First-principles data

formula; symmetry; system; method; remark; result
rearranged, initially bare β-Si₃N₄(0001) with 1.3 N/nm² each replaced by 3 Cl; -; 1.50 nm² cell; r2SCAN+rVV10; a rebuilt layer, which a real surface needn't reach; "mean Bader charge (added Cl bonded to 1 Si) -0.78 e; mean Cl-Si bond length (added Cl bonded to 1 Si) 2.029 Å"
otherwise H-covered Si(001)-2×1; -; reaction F* + H* → HF(g) (recombinative desorption) at the two atoms of one dimer (Si-F and Si-H), 2.36 nm² cell; transition-state theory on r2SCAN+rVV10; "this method missed its lab check on barriers; the products lie above the transition state; the saddle may be that of another motion"; "log10 of the rate constant of crossing the barrier in s⁻¹ (400 °C) -8.3; log10 of the rate constant of crossing the barrier in s⁻¹ (600 °C) -3.1; log10 of the rate constant of crossing the barrier in s⁻¹ (800 °C) 0.1; log10 of the rate constant of crossing the barrier in s⁻¹ (1000 °C) 2.3"
homogeneous gas reaction in which MoI₄ oxidatively adds NH₃ to afford MoH(NH₂)I₄; -; -; ωB97X-D3(BJ); -; Hirshfeld charge on the Mo in the product 0.46 e
monoclinic HfO2; P21/c; C on Hf's site, charge -4, C relaxed off the site, like an interstitial beside a vacancy, no free-carrier scattering, averaged over directions; HSE06 (partly with r2SCAN force constants) + T-matrix and Boltzmann transport; "the same calculation in r2SCAN missed its lab check on dopants that give free carriers; the defect's scattering is probably a little low; the host's anharmonic force constants fit less well than usual"; "lattice thermal conductivity at 300 K (1e17 defects/cm³) 13.0 W/(m K); lattice thermal conductivity at 300 K (1e18 defects/cm³) 13.0 W/(m K); lattice thermal conductivity at 300 K (1e19 defects/cm³) 12.2 W/(m K); lattice thermal conductivity at 300 K (1e20 defects/cm³) 8.54 W/(m K); lattice thermal conductivity at 300 K (1e21 defects/cm³) 3.72 W/(m K)"